Calculated properties

CoCu<sub>4</sub>Al<sub>5</sub> [C2/m] was studied in HSE06 hybrid DFT, where its average volume per atom equals 14 Å³/atom.

Within SevenNet-0 (machine-learned potential), Hg4GeSTe4 [I4mm] is found to have an average volume per atom of 30 Å³/atom.

Li<sub>2</sub>AgAsI<sub>6</sub> [R-3] was studied in MACE-MPA-0 (machine-learned potential), where its average volume per atom equals 33 Å³/atom.

Within GGA-PBEsol, InGa<sub>2</sub>Al<sub>3</sub>N<sub>6</sub> [P3m1] (-1.5% biaxial strain in the (0001) plane) is found to have an average volume per atom of 11 Å³/atom.